Simulation summary

DFT-r2SCAN run on Ti3NbC2 (Imm2) finished: density of states within about 0.4 eV of the Fermi level = 0.577 states/eV per atom
PET-OMat-S (machine-learned potential) run on Al₃Ru₂ (I4/mmm), Zn_Al (next to 9 Al and 5 Ru), 1 in 15 finished: substitution energy = 1.33 eV
DFT-PBEsol run on GeReTi (P31m), neutral Ge_Ti, 27-atom cell, from the pure elements (remark: doubtful: it includes the strain energy of another functional's geometry) finished: defect formation energy = 3.42 eV
PW91+SOC run on B2 AlPt (Pm-3m) finished: density of states within about 0.2 eV of the Fermi level = 0.339 states/eV per atom
DFT-PBEsol run on fluorite-type CoSi₂(1 1 1) surface, 18.3 Å film finished: work function = 5.13 eV; vs experiment: CoSi2 (Fm-3m): work function 4.4 eV (approximate mid-value of reported values)
PBE+U run on Na2MnCl4 (Pbam) finished: net moment = 0.71 μB/atom
DFT-PBEsol run on B27 SiTi(0 1 0) surface, 7.2 Å film finished: surface energy = 2.19 J/m2
DFT-PBE run on TiMoN2 (P-3m1), (10-10) surface, 9.8 Å film finished: density of states within about 0.2 eV of the Fermi level = 0.440 states/eV per atom
WC run on NiSi₄Ti (R-3m), neutral Si_Ti, 24-atom cell, from the pure elements (remark: doubtful: it includes the strain energy of another functional's geometry) finished: defect formation energy = 3.24 eV
DFT-PBE run on As₃Ga₂In(0 1 0) surface (Imm2), 12.5 Å film finished: ionization energy = 4.89 eV
PBE+D3(BJ) run on BiS₃Sb₃Se₂Te (Cm) finished: energy of mixing from BiSb3Se2Te4 and BiSb3Se2S4 in the Cm structure = 37.48 meV/atom
rev-vdW-DF2 run on β-H₂NiO₂, two-dimensional crystal, 1 layer finished: ionization energy = 2.56 eV
DFT-r2SCAN run on wurtzite InN (P63mc), (10-10) surface, 12.4 Å film finished: ionization energy = 5.29 eV
DFT-PBE run on CoFe(0 1 0) surface (Cmmm), 8.1 Å film finished: surface energy = 2.28 J/m2
r2SCAN+D3(BJ) run on Al₃Ca₄Li₅ (P2/m) finished: calculated band gap = 0.00 eV
LAK run on TiSiO4 (C2), F substituting for O (site 4 of 5), 12.5% F finished: calculated widest gap near the Fermi level = 4.326 eV, calculated gap between filled and empty levels = 0.000 eV
DFT-r2SCAN run on HfO₈Ti₃ (Amm2) (remark: doubtful) finished: mean electron mass = 1.65 m_e
DFT-r2SCAN run on HfWO4 (P-1), (100) surface, 10.0 Å film (remark: doubtful: it includes the strain energy of another functional's geometry) finished: surface energy = 1.97 J/m2
DFT-PBE run on Al₄TaTi (Amm2), neutral v_Al (site 3 of 4), 36-atom cell finished: density of states within about 0.4 eV of the Fermi level = 0.448 states/eV per atom
DFT-PBE run on Tl2Ga2SeS3 (Pma2) (remark: doubtful: it includes the strain energy of another functional's geometry) finished: energy of formation = -0.57 eV/atom
DFT-PBEsol run on BaCaHfO₆Zr (I-4) (remark: doubtful: the cell and its end members may not have kept one structure) finished: energy of mixing from BaCaZr2O6 and BaCaHf2O6 in the I-42m structure = 0.155 meV/atom
DFT-PBE run on antifluorite Li₂Se (Fm-3m) finished: static permittivity = 8.2
PET-OMAD-S (machine-learned potential) run on Si2GeSn (Cm) finished: volume = 23.9 Å³/atom
DFT-PBEsol run on W2MoSi6 (Fmmm) finished: density of states within about 0.2 eV of the Fermi level = 0.080 states/eV per atom, shear modulus (Hill average) = 197.2 GPa, Young's modulus (Hill average) = 459.5 GPa